Relaxed structures from a DFT study of MeOH adsorbed on bare diamond(100), with symmetric dimers (2×1)

They can include metastable forms and reference structures, such as a clean host or a free molecule. Learned potentials proposed many of the starting structures, and made any amorphous part.

A slab (C129H20O), relaxed in r2SCAN+rVV10 with the first 64 atoms held:
150
Lattice="10.0616 0 0 0 10.0616 0 0 0 24" pbc="T T F"
H 0.001 0.067 5
H 2.516 0.067 5
H 5.032 0.066 5
H 7.547 0.067 5
H 0.001 2.549 5.038
H 2.516 2.549 5.038
H 5.032 2.549 5.038
H 7.547 2.549 5.038
H 0 5.096 5.001
H 2.516 5.096 5.001
H 5.031 5.096 5.001
H 7.546 5.096 5.001
H 0 7.579 5.038
H 2.516 7.579 5.038
H 5.031 7.579 5.038
H 7.546 7.579 5.038
C 0.001 0.481 6.013
C 2.516 0.481 6.013
C 5.032 0.481 6.013
C 7.547 0.481 6.013
C 0.001 2.103 6.038
C 2.516 2.103 6.038
C 5.032 2.103 6.038
C 7.547 2.103 6.038
C 0.001 5.511 6.014
C 2.516 5.511 6.014
C 5.031 5.511 6.014
C 7.547 5.511 6.014
C 0 7.133 6.038
C 2.516 7.133 6.038
C 5.031 7.133 6.038
C 7.547 7.133 6.038
C 1.258 0.115 6.818
C 3.774 0.115 6.818
C 6.289 0.115 6.818
C 8.805 0.115 6.818
C 1.258 5.146 6.818
C 3.774 5.146 6.818
C 6.289 5.146 6.818
C 8.804 5.146 6.818
C 1.258 2.451 6.853
C 3.774 2.451 6.853
C 6.289 2.451 6.853
C 8.805 2.451 6.853
C 1.258 7.481 6.852
C 3.774 7.481 6.853
C 6.289 7.481 6.853
C 8.804 7.481 6.853
C 1.258 3.819 7.641
C 3.774 3.819 7.641
C 6.289 3.819 7.641
C 8.804 3.819 7.641
C 1.258 8.85 7.641
C 3.774 8.85 7.641
C 6.289 8.85 7.641
C 8.804 8.85 7.641
C 1.258 1.255 7.83
C 3.774 1.255 7.829
C 6.289 1.255 7.83
C 8.805 1.255 7.829
C 1.258 6.286 7.829
C 3.774 6.286 7.83
C 6.289 6.286 7.83
C 8.804 6.286 7.83
C 0 3.821 8.565
C 2.516 3.821 8.565
C 5.031 3.821 8.565
C 7.547 3.821 8.565
C 0 8.852 8.565
C 2.516 8.852 8.565
C 5.031 8.851 8.566
C 7.547 8.851 8.566
C 0.001 1.257 8.681
C 2.516 1.257 8.681
C 5.031 1.257 8.681
C 7.547 1.258 8.681
C 0.001 6.288 8.681
C 2.516 6.288 8.681
C 5.031 6.288 8.682
C 7.547 6.288 8.681
C 0.001 2.564 9.438
C 2.516 2.564 9.438
C 5.031 2.564 9.438
C 7.547 2.566 9.438
C 0.001 7.596 9.438
C 2.516 7.596 9.438
C 5.031 7.596 9.438
C 7.547 7.595 9.438
C 0 0.014 9.601
C 2.516 0.014 9.601
C 5.032 0.014 9.601
C 7.547 0.014 9.601
C 0 5.045 9.601
C 2.516 5.045 9.6
C 5.031 5.045 9.601
C 7.547 5.045 9.6
C 1.258 2.566 10.274
C 3.774 2.566 10.275
C 6.289 2.569 10.274
C 8.805 2.569 10.275
C 1.258 7.597 10.274
C 3.774 7.597 10.275
C 6.289 7.595 10.275
C 8.805 7.595 10.275
C 1.258 0.014 10.544
C 3.774 0.013 10.544
C 6.29 0.013 10.545
C 8.804 0.014 10.544
C 1.259 5.045 10.543
C 3.773 5.045 10.543
C 6.289 5.045 10.543
C 8.805 5.045 10.543
C 1.258 1.377 11.329
C 3.775 1.377 11.329
C 6.29 1.378 11.326
C 8.804 1.377 11.328
C 1.259 6.408 11.328
C 3.774 6.408 11.328
C 6.289 6.408 11.327
C 8.804 6.408 11.327
C 1.259 3.709 11.353
C 3.773 3.709 11.353
C 6.29 3.709 11.35
C 8.804 3.709 11.353
C 1.258 8.739 11.354
C 3.775 8.739 11.355
C 6.29 8.739 11.355
C 8.803 8.739 11.354
C 2.516 1.849 12.011
C 5.033 1.85 12.011
C -0.001 1.85 12.013
C 7.545 1.858 11.995
C 0.001 3.226 12.023
C 2.516 3.224 12.025
C 5.032 3.226 12.022
C 7.546 3.234 12.038
C 0.001 6.879 12.009
C 2.516 6.88 12.01
C 5.032 6.878 12.013
C 7.547 6.874 12.017
C 7.545 8.247 12.015
C 0 8.254 12.026
C 2.516 8.255 12.027
C 5.033 8.252 12.025
O 7.096 0.197 14.118
H 6.801 1.096 14.295
H 9.114 0.657 14.433
H 8.622 9.021 14.615
C 8.328 10.052 14.805
H 8.215 0.133 15.883

A slab (C129H20O), relaxed in r2SCAN+rVV10 with the first 64 atoms held:
150
Lattice="10.0616 0 0 0 10.0616 0 0 0 24" pbc="T T F"
H 0.001 0.067 5
H 2.516 0.067 5
H 5.032 0.066 5
H 7.547 0.067 5
H 0.001 2.549 5.038
H 2.516 2.549 5.038
H 5.032 2.549 5.038
H 7.547 2.549 5.038
H 0 5.096 5.001
H 2.516 5.096 5.001
H 5.031 5.096 5.001
H 7.546 5.096 5.001
H 0 7.579 5.038
H 2.516 7.579 5.038
H 5.031 7.579 5.038
H 7.546 7.579 5.038
C 0.001 0.481 6.013
C 2.516 0.481 6.013
C 5.032 0.481 6.013
C 7.547 0.481 6.013
C 0.001 2.103 6.038
C 2.516 2.103 6.038
C 5.032 2.103 6.038
C 7.547 2.103 6.038
C 0.001 5.511 6.014
C 2.516 5.511 6.014
C 5.031 5.511 6.014
C 7.547 5.511 6.014
C 0 7.133 6.038
C 2.516 7.133 6.038
C 5.031 7.133 6.038
C 7.547 7.133 6.038
C 1.258 0.115 6.818
C 3.774 0.115 6.818
C 6.289 0.115 6.818
C 8.805 0.115 6.818
C 1.258 5.146 6.818
C 3.774 5.146 6.818
C 6.289 5.146 6.818
C 8.804 5.146 6.818
C 1.258 2.451 6.853
C 3.774 2.451 6.853
C 6.289 2.451 6.853
C 8.805 2.451 6.853
C 1.258 7.481 6.852
C 3.774 7.481 6.853
C 6.289 7.481 6.853
C 8.804 7.481 6.853
C 1.258 3.819 7.641
C 3.774 3.819 7.641
C 6.289 3.819 7.641
C 8.804 3.819 7.641
C 1.258 8.85 7.641
C 3.774 8.85 7.641
C 6.289 8.85 7.641
C 8.804 8.85 7.641
C 1.258 1.255 7.83
C 3.774 1.255 7.829
C 6.289 1.255 7.83
C 8.805 1.255 7.829
C 1.258 6.286 7.829
C 3.774 6.286 7.83
C 6.289 6.286 7.83
C 8.804 6.286 7.83
C 0 3.821 8.566
C 2.516 3.821 8.565
C 5.031 3.821 8.566
C 7.547 3.821 8.566
C 0 8.851 8.565
C 2.516 8.851 8.565
C 5.031 8.852 8.565
C 7.547 8.852 8.565
C 0.001 1.258 8.681
C 2.516 1.258 8.681
C 5.031 1.257 8.681
C 7.547 1.257 8.681
C 0.001 6.288 8.681
C 2.516 6.288 8.681
C 5.031 6.289 8.682
C 7.547 6.288 8.682
C 0.001 2.565 9.438
C 2.516 2.565 9.438
C 5.031 2.564 9.438
C 7.547 2.564 9.438
C 0.001 7.595 9.438
C 2.516 7.595 9.438
C 5.031 7.596 9.438
C 7.547 7.596 9.438
C 0.001 0.014 9.601
C 2.516 0.014 9.6
C 5.031 0.014 9.6
C 7.547 0.014 9.6
C 0 5.045 9.601
C 2.516 5.045 9.601
C 5.032 5.045 9.602
C 7.546 5.045 9.602
C 1.258 2.567 10.275
C 3.773 2.566 10.275
C 6.289 2.564 10.274
C 8.805 2.565 10.275
C 1.258 7.597 10.275
C 3.773 7.599 10.275
C 6.289 7.6 10.275
C 8.805 7.599 10.275
C 1.258 0.014 10.543
C 3.773 0.013 10.543
C 6.289 0.013 10.542
C 8.805 0.013 10.543
C 1.258 5.045 10.544
C 3.774 5.045 10.545
C 6.289 5.045 10.546
C 8.804 5.045 10.545
C 1.258 1.377 11.328
C 3.773 1.376 11.328
C 6.289 1.376 11.326
C 8.805 1.376 11.328
C 1.258 6.408 11.329
C 3.775 6.408 11.33
C 6.289 6.408 11.33
C 8.803 6.408 11.33
C 1.258 3.708 11.354
C 3.774 3.708 11.354
C 6.289 3.708 11.352
C 8.804 3.708 11.354
C 1.258 8.739 11.353
C 3.773 8.739 11.353
C 6.289 8.739 11.35
C 8.805 8.739 11.352
C 0 1.849 12.01
C 2.516 1.849 12.01
C 5.032 1.845 12.012
C 7.546 1.845 12.013
C 0 3.224 12.026
C 2.516 3.224 12.026
C 5.032 3.22 12.019
C 7.546 3.22 12.019
C 0 6.881 12.012
C 2.517 6.881 12.012
C 5.033 6.887 12.002
C 7.545 6.887 12.002
C 0 8.256 12.025
C 2.516 8.256 12.025
C 5.031 8.261 12.032
C 7.547 8.261 12.031
O 6.277 5.035 14.015
H 6.272 4.118 14.308
H 6.279 6.906 14.793
C 6.269 5.881 15.162
H 5.368 5.734 15.764
H 7.155 5.72 15.783

A slab (C129H20O), relaxed in r2SCAN+rVV10 with the first 64 atoms held:
150
Lattice="10.0616 0 0 0 10.0616 0 0 0 24" pbc="T T F"
H 0.001 0.067 5
H 2.516 0.067 5
H 5.032 0.066 5
H 7.547 0.067 5
H 0.001 2.549 5.038
H 2.516 2.549 5.038
H 5.032 2.549 5.038
H 7.547 2.549 5.038
H 0 5.096 5.001
H 2.516 5.096 5.001
H 5.031 5.096 5.001
H 7.546 5.096 5.001
H 0 7.579 5.038
H 2.516 7.579 5.038
H 5.031 7.579 5.038
H 7.546 7.579 5.038
C 0.001 0.481 6.013
C 2.516 0.481 6.013
C 5.032 0.481 6.013
C 7.547 0.481 6.013
C 0.001 2.103 6.038
C 2.516 2.103 6.038
C 5.032 2.103 6.038
C 7.547 2.103 6.038
C 0.001 5.511 6.014
C 2.516 5.511 6.014
C 5.031 5.511 6.014
C 7.547 5.511 6.014
C 0 7.133 6.038
C 2.516 7.133 6.038
C 5.031 7.133 6.038
C 7.547 7.133 6.038
C 1.258 0.115 6.818
C 3.774 0.115 6.818
C 6.289 0.115 6.818
C 8.805 0.115 6.818
C 1.258 5.146 6.818
C 3.774 5.146 6.818
C 6.289 5.146 6.818
C 8.804 5.146 6.818
C 1.258 2.451 6.853
C 3.774 2.451 6.853
C 6.289 2.451 6.853
C 8.805 2.451 6.853
C 1.258 7.481 6.852
C 3.774 7.481 6.853
C 6.289 7.481 6.853
C 8.804 7.481 6.853
C 1.258 3.819 7.641
C 3.774 3.819 7.641
C 6.289 3.819 7.641
C 8.804 3.819 7.641
C 1.258 8.85 7.641
C 3.774 8.85 7.641
C 6.289 8.85 7.641
C 8.804 8.85 7.641
C 1.258 1.255 7.83
C 3.774 1.255 7.829
C 6.289 1.255 7.83
C 8.805 1.255 7.829
C 1.258 6.286 7.829
C 3.774 6.286 7.83
C 6.289 6.286 7.83
C 8.804 6.286 7.83
C 0.002 3.821 8.562
C 2.516 3.821 8.564
C 5.03 3.821 8.562
C 7.547 3.821 8.561
C 5.035 8.85 8.571
C 10.059 8.85 8.571
C 2.516 8.851 8.565
C 7.546 8.851 8.566
C 0.001 1.256 8.681
C 2.516 1.257 8.681
C 5.031 1.257 8.681
C 7.547 1.258 8.68
C 2.516 6.288 8.68
C 5.034 6.291 8.685
C 7.546 6.29 8.68
C 10.06 6.291 8.684
C 0.002 2.564 9.435
C 2.516 2.564 9.437
C 5.03 2.564 9.435
C 7.547 2.566 9.434
C 2.516 7.595 9.437
C 7.547 7.596 9.441
C 5.043 7.596 9.455
C 10.051 7.595 9.453
C -0.001 0.013 9.601
C 2.516 0.013 9.602
C 5.033 0.013 9.602
C 7.547 0.014 9.599
C 0.001 5.043 9.594
C 2.516 5.044 9.598
C 5.031 5.043 9.594
C 7.547 5.042 9.59
C 1.259 2.566 10.273
C 3.773 2.566 10.273
C 6.288 2.57 10.269
C 8.806 2.57 10.269
C 1.256 7.596 10.276
C 3.775 7.596 10.276
C 6.318 7.595 10.304
C 8.777 7.596 10.302
C 1.257 0.012 10.545
C 3.775 0.012 10.544
C 6.291 0.013 10.541
C 8.802 0.012 10.541
C 1.258 5.044 10.539
C 3.773 5.044 10.539
C 6.287 5.043 10.527
C 8.807 5.043 10.526
C 1.257 1.377 11.328
C 3.775 1.378 11.328
C 6.29 1.382 11.32
C 8.805 1.381 11.321
C 6.289 3.713 11.341
C 8.806 3.712 11.342
C 1.256 6.405 11.323
C 3.775 6.405 11.324
C 6.305 6.4 11.311
C 8.79 6.4 11.31
C 1.259 3.709 11.351
C 3.773 3.71 11.35
C 1.255 8.736 11.354
C 3.775 8.736 11.354
C 6.304 8.736 11.364
C 8.787 8.737 11.359
C 2.516 1.85 12.01
C 5.034 1.853 12.008
C 7.547 1.867 11.987
C 10.06 1.852 12.009
C 0 3.227 12.019
C 2.516 3.225 12.023
C 5.032 3.228 12.017
C 7.547 3.24 12.024
C 2.515 6.876 12.009
C 5.041 6.87 11.997
C 10.052 6.871 11.997
C 5.037 8.247 12.018
C 10.053 8.248 12.017
C 2.515 8.251 12.027
C 7.549 6.73 12.124
C 7.544 8.334 12.197
H 7.55 6.307 13.127
O 7.573 8.633 13.562
H 6.046 10.048 13.671
H 7.703 0.643 13.802
C 7.056 9.853 14.047
H 7.013 9.748 15.13

A slab (C129H20O), relaxed in r2SCAN+rVV10 with the first 64 atoms held:
150
Lattice="10.0616 0 0 0 10.0616 0 0 0 24" pbc="T T F"
H 0.001 0.067 5
H 2.516 0.067 5
H 5.032 0.066 5
H 7.547 0.067 5
H 0.001 2.549 5.038
H 2.516 2.549 5.038
H 5.032 2.549 5.038
H 7.547 2.549 5.038
H 0 5.096 5.001
H 2.516 5.096 5.001
H 5.031 5.096 5.001
H 7.546 5.096 5.001
H 0 7.579 5.038
H 2.516 7.579 5.038
H 5.031 7.579 5.038
H 7.546 7.579 5.038
C 0.001 0.481 6.013
C 2.516 0.481 6.013
C 5.032 0.481 6.013
C 7.547 0.481 6.013
C 0.001 2.103 6.038
C 2.516 2.103 6.038
C 5.032 2.103 6.038
C 7.547 2.103 6.038
C 0.001 5.511 6.014
C 2.516 5.511 6.014
C 5.031 5.511 6.014
C 7.547 5.511 6.014
C 0 7.133 6.038
C 2.516 7.133 6.038
C 5.031 7.133 6.038
C 7.547 7.133 6.038
C 1.258 0.115 6.818
C 3.774 0.115 6.818
C 6.289 0.115 6.818
C 8.805 0.115 6.818
C 1.258 5.146 6.818
C 3.774 5.146 6.818
C 6.289 5.146 6.818
C 8.804 5.146 6.818
C 1.258 2.451 6.853
C 3.774 2.451 6.853
C 6.289 2.451 6.853
C 8.805 2.451 6.853
C 1.258 7.481 6.852
C 3.774 7.481 6.853
C 6.289 7.481 6.853
C 8.804 7.481 6.853
C 1.258 3.819 7.641
C 3.774 3.819 7.641
C 6.289 3.819 7.641
C 8.804 3.819 7.641
C 1.258 8.85 7.641
C 3.774 8.85 7.641
C 6.289 8.85 7.641
C 8.804 8.85 7.641
C 1.258 1.255 7.83
C 3.774 1.255 7.829
C 6.289 1.255 7.83
C 8.805 1.255 7.829
C 1.258 6.286 7.829
C 3.774 6.286 7.83
C 6.289 6.286 7.83
C 8.804 6.286 7.83
C 0 3.821 8.565
C 2.516 3.821 8.565
C 5.031 3.821 8.565
C 7.547 3.821 8.565
C 0 8.851 8.565
C 2.516 8.852 8.565
C 5.032 8.852 8.566
C 7.546 8.852 8.565
C 0.001 1.258 8.681
C 2.516 1.258 8.681
C 5.031 1.258 8.681
C 7.547 1.258 8.681
C 0.001 6.288 8.681
C 2.516 6.288 8.681
C 5.031 6.288 8.682
C 7.546 6.288 8.681
C 0.001 2.564 9.438
C 2.516 2.564 9.438
C 5.031 2.564 9.438
C 7.547 2.565 9.438
C 0.001 7.595 9.438
C 2.516 7.595 9.438
C 5.031 7.595 9.438
C 7.546 7.596 9.438
C 0.001 0.014 9.601
C 2.516 0.014 9.601
C 5.031 0.014 9.601
C 7.547 0.014 9.601
C 0.001 5.045 9.601
C 2.516 5.045 9.601
C 5.031 5.045 9.601
C 7.547 5.045 9.601
C 1.258 2.567 10.275
C 3.774 2.566 10.275
C 6.289 2.567 10.275
C 8.804 2.567 10.275
C 1.258 7.597 10.275
C 3.774 7.597 10.275
C 6.289 7.597 10.274
C 8.804 7.597 10.273
C 1.258 0.014 10.544
C 3.774 0.014 10.544
C 6.289 0.015 10.544
C 8.804 0.015 10.543
C 1.258 5.044 10.544
C 3.773 5.045 10.544
C 6.289 5.044 10.543
C 8.805 5.044 10.543
C 1.258 1.378 11.329
C 3.774 1.378 11.329
C 6.289 1.378 11.329
C 8.804 1.378 11.329
C 1.258 6.408 11.329
C 3.773 6.408 11.329
C 6.288 6.407 11.328
C 8.805 6.407 11.326
C 1.258 3.708 11.353
C 3.773 3.708 11.354
C 6.289 3.708 11.353
C 8.804 3.708 11.353
C 1.258 8.739 11.353
C 3.773 8.739 11.354
C 6.288 8.74 11.353
C 8.805 8.739 11.351
C 2.516 1.85 12.011
C 5.031 1.85 12.011
C 0 1.85 12.011
C 7.547 1.852 12.009
C 0 3.225 12.026
C 2.516 3.224 12.026
C 5.031 3.224 12.025
C 7.547 3.227 12.028
C 0 6.88 12.012
C 2.516 6.881 12.011
C 5.031 6.881 12.011
C 7.547 6.879 12.006
C 0 8.254 12.023
C 2.516 8.255 12.027
C 5.031 8.255 12.026
C 7.547 8.255 12.023
H 9.538 9.934 14.043
H 7.805 0.292 14.095
H 8.137 8.084 14.498
C 8.642 9.947 14.683
O 8.353 8.678 15.226
H 8.83 0.561 15.516

A slab (C129H20O), relaxed in r2SCAN+rVV10 with the first 64 atoms held:
150
Lattice="10.0616 0 0 0 10.0616 0 0 0 24" pbc="T T F"
H 0.001 0.067 5
H 2.516 0.067 5
H 5.032 0.066 5
H 7.547 0.067 5
H 0.001 2.549 5.038
H 2.516 2.549 5.038
H 5.032 2.549 5.038
H 7.547 2.549 5.038
H 0 5.096 5.001
H 2.516 5.096 5.001
H 5.031 5.096 5.001
H 7.546 5.096 5.001
H 0 7.579 5.038
H 2.516 7.579 5.038
H 5.031 7.579 5.038
H 7.546 7.579 5.038
C 0.001 0.481 6.013
C 2.516 0.481 6.013
C 5.032 0.481 6.013
C 7.547 0.481 6.013
C 0.001 2.103 6.038
C 2.516 2.103 6.038
C 5.032 2.103 6.038
C 7.547 2.103 6.038
C 0.001 5.511 6.014
C 2.516 5.511 6.014
C 5.031 5.511 6.014
C 7.547 5.511 6.014
C 0 7.133 6.038
C 2.516 7.133 6.038
C 5.031 7.133 6.038
C 7.547 7.133 6.038
C 1.258 0.115 6.818
C 3.774 0.115 6.818
C 6.289 0.115 6.818
C 8.805 0.115 6.818
C 1.258 5.146 6.818
C 3.774 5.146 6.818
C 6.289 5.146 6.818
C 8.804 5.146 6.818
C 1.258 2.451 6.853
C 3.774 2.451 6.853
C 6.289 2.451 6.853
C 8.805 2.451 6.853
C 1.258 7.481 6.852
C 3.774 7.481 6.853
C 6.289 7.481 6.853
C 8.804 7.481 6.853
C 1.258 3.819 7.641
C 3.774 3.819 7.641
C 6.289 3.819 7.641
C 8.804 3.819 7.641
C 1.258 8.85 7.641
C 3.774 8.85 7.641
C 6.289 8.85 7.641
C 8.804 8.85 7.641
C 1.258 1.255 7.83
C 3.774 1.255 7.829
C 6.289 1.255 7.83
C 8.805 1.255 7.829
C 1.258 6.286 7.829
C 3.774 6.286 7.83
C 6.289 6.286 7.83
C 8.804 6.286 7.83
C 0.002 3.821 8.562
C 2.516 3.821 8.564
C 5.03 3.821 8.562
C 7.547 3.821 8.561
C 5.035 8.85 8.571
C 10.058 8.85 8.571
C 2.516 8.851 8.565
C 7.546 8.851 8.566
C 0.001 1.256 8.681
C 2.516 1.257 8.681
C 5.031 1.257 8.681
C 7.547 1.258 8.68
C 2.516 6.288 8.68
C 5.034 6.291 8.685
C 7.546 6.29 8.68
C 10.06 6.291 8.684
C 0.002 2.564 9.435
C 2.516 2.564 9.437
C 5.03 2.564 9.435
C 7.547 2.566 9.434
C 2.516 7.595 9.437
C 7.547 7.596 9.441
C 5.043 7.595 9.454
C 10.051 7.595 9.453
C 2.516 0.013 9.602
C 5.033 0.013 9.601
C 7.547 0.014 9.598
C 10.061 0.013 9.601
C 0.001 5.043 9.594
C 2.516 5.044 9.598
C 5.031 5.043 9.594
C 7.547 5.042 9.59
C 1.258 2.566 10.273
C 3.773 2.566 10.273
C 6.288 2.57 10.269
C 8.806 2.57 10.269
C 1.256 7.596 10.276
C 3.775 7.596 10.276
C 6.318 7.595 10.304
C 8.776 7.596 10.302
C 1.257 0.012 10.545
C 3.775 0.012 10.544
C 6.291 0.013 10.541
C 8.802 0.012 10.541
C 1.258 5.044 10.539
C 3.773 5.044 10.539
C 6.287 5.043 10.527
C 8.807 5.044 10.527
C 1.257 1.377 11.328
C 3.775 1.378 11.328
C 6.29 1.382 11.32
C 8.805 1.38 11.322
C 6.289 3.713 11.341
C 8.806 3.712 11.342
C 1.256 6.405 11.324
C 3.775 6.404 11.324
C 6.305 6.4 11.311
C 8.79 6.401 11.31
C 1.259 3.709 11.351
C 3.773 3.71 11.35
C 1.254 8.736 11.354
C 3.775 8.736 11.353
C 6.304 8.736 11.363
C 8.787 8.737 11.358
C 2.516 1.85 12.01
C 5.034 1.853 12.008
C 7.547 1.867 11.988
C 10.06 1.852 12.009
C 0 3.227 12.019
C 2.516 3.225 12.023
C 5.032 3.228 12.017
C 7.547 3.24 12.024
C 2.515 6.876 12.009
C 5.04 6.87 11.997
C 10.052 6.871 11.997
C 5.037 8.246 12.017
C 10.052 8.248 12.017
C 2.515 8.251 12.027
C 7.549 6.731 12.124
C 7.544 8.336 12.196
H 7.55 6.309 13.128
O 7.576 8.644 13.559
H 6 10.006 13.67
H 7.632 0.657 13.799
C 7.016 9.845 14.046
H 6.978 9.738 15.128

A slab (C129H20O), relaxed in r2SCAN+rVV10 with the first 64 atoms held:
150
Lattice="10.0616 0 0 0 10.0616 0 0 0 24" pbc="T T F"
H 0.001 0.067 5
H 2.516 0.067 5
H 5.032 0.066 5
H 7.547 0.067 5
H 0.001 2.549 5.038
H 2.516 2.549 5.038
H 5.032 2.549 5.038
H 7.547 2.549 5.038
H 0 5.096 5.001
H 2.516 5.096 5.001
H 5.031 5.096 5.001
H 7.546 5.096 5.001
H 0 7.579 5.038
H 2.516 7.579 5.038
H 5.031 7.579 5.038
H 7.546 7.579 5.038
C 0.001 0.481 6.013
C 2.516 0.481 6.013
C 5.032 0.481 6.013
C 7.547 0.481 6.013
C 0.001 2.103 6.038
C 2.516 2.103 6.038
C 5.032 2.103 6.038
C 7.547 2.103 6.038
C 0.001 5.511 6.014
C 2.516 5.511 6.014
C 5.031 5.511 6.014
C 7.547 5.511 6.014
C 0 7.133 6.038
C 2.516 7.133 6.038
C 5.031 7.133 6.038
C 7.547 7.133 6.038
C 1.258 0.115 6.818
C 3.774 0.115 6.818
C 6.289 0.115 6.818
C 8.805 0.115 6.818
C 1.258 5.146 6.818
C 3.774 5.146 6.818
C 6.289 5.146 6.818
C 8.804 5.146 6.818
C 1.258 2.451 6.853
C 3.774 2.451 6.853
C 6.289 2.451 6.853
C 8.805 2.451 6.853
C 1.258 7.481 6.852
C 3.774 7.481 6.853
C 6.289 7.481 6.853
C 8.804 7.481 6.853
C 1.258 3.819 7.641
C 3.774 3.819 7.641
C 6.289 3.819 7.641
C 8.804 3.819 7.641
C 1.258 8.85 7.641
C 3.774 8.85 7.641
C 6.289 8.85 7.641
C 8.804 8.85 7.641
C 1.258 1.255 7.83
C 3.774 1.255 7.829
C 6.289 1.255 7.83
C 8.805 1.255 7.829
C 1.258 6.286 7.829
C 3.774 6.286 7.83
C 6.289 6.286 7.83
C 8.804 6.286 7.83
C 0.002 3.821 8.562
C 2.516 3.821 8.564
C 5.03 3.821 8.562
C 7.547 3.821 8.561
C 5.035 8.85 8.571
C 10.059 8.85 8.571
C 2.516 8.851 8.565
C 7.546 8.851 8.566
C 0.001 1.256 8.681
C 2.516 1.257 8.681
C 5.031 1.257 8.681
C 7.547 1.258 8.68
C 2.516 6.288 8.68
C 5.034 6.291 8.685
C 7.546 6.29 8.68
C 10.06 6.291 8.684
C 0.002 2.564 9.435
C 2.516 2.564 9.437
C 5.03 2.564 9.435
C 7.547 2.566 9.434
C 2.516 7.595 9.437
C 7.547 7.596 9.441
C 5.043 7.595 9.454
C 10.051 7.595 9.453
C -0.001 0.013 9.601
C 2.516 0.013 9.601
C 5.033 0.013 9.601
C 7.547 0.014 9.598
C 0.001 5.043 9.594
C 2.516 5.044 9.598
C 5.031 5.043 9.594
C 7.547 5.042 9.59
C 1.258 2.566 10.273
C 3.773 2.566 10.273
C 6.288 2.57 10.269
C 8.806 2.57 10.269
C 1.256 7.596 10.276
C 3.775 7.596 10.276
C 6.318 7.595 10.304
C 8.777 7.596 10.301
C 1.257 0.012 10.545
C 3.775 0.012 10.544
C 6.291 0.013 10.541
C 8.802 0.012 10.541
C 1.258 5.044 10.539
C 3.773 5.044 10.539
C 6.287 5.043 10.527
C 8.807 5.044 10.527
C 1.257 1.377 11.328
C 3.775 1.378 11.328
C 6.29 1.382 11.32
C 8.805 1.38 11.322
C 6.289 3.712 11.341
C 8.806 3.712 11.342
C 1.256 6.406 11.324
C 3.775 6.405 11.324
C 6.305 6.4 11.311
C 8.79 6.401 11.31
C 1.259 3.709 11.351
C 3.773 3.71 11.35
C 1.254 8.736 11.354
C 3.775 8.736 11.353
C 6.304 8.736 11.363
C 8.787 8.737 11.358
C 2.516 1.85 12.01
C 5.034 1.853 12.008
C 7.547 1.866 11.989
C 10.06 1.852 12.009
C 0 3.227 12.019
C 2.516 3.225 12.023
C 5.032 3.228 12.017
C 7.547 3.24 12.024
C 2.515 6.876 12.009
C 5.04 6.87 11.997
C 10.052 6.871 11.997
C 5.037 8.246 12.017
C 10.052 8.248 12.017
C 2.515 8.251 12.027
C 7.549 6.731 12.124
C 7.544 8.337 12.195
H 7.55 6.31 13.128
O 7.579 8.646 13.558
H 5.988 9.99 13.674
H 7.613 0.659 13.801
C 7.007 9.84 14.047
H 6.971 9.73 15.13
